| crystal | system | method | remark | thermodynamically stable charge state for all Fermi levels in the gap of bixbyite In2O3 [e] |
|---|---|---|---|---|
| Ga on In's site near the interface of amorphous Al2O3 on bixbyite In2O3(001) | 3.7 Å into the bixbyite In2O3 from interface 1 | HSE06 | one site in one model; shallow levels aren't counted | 0.00 |